First-principles data

glassy InGaZnO4, Zn atom (bonded to 4 O; 3.84 Å from the defect) at an O vacancy (charge 0; the missing O was bonded to 1 Ga and 2 Zn; nearest metals Zn at 1.6 Å, Ga at 1.7 Å, Zn at 1.8 Å, Zn at 2.7 Å and Zn at 3.3 Å) / LAK on r2SCAN geometries (remark: such values missed their lab check; a learned potential made the glass) / ⁶⁷Zn quadrupolar coupling constant C_Q 24.1 MHz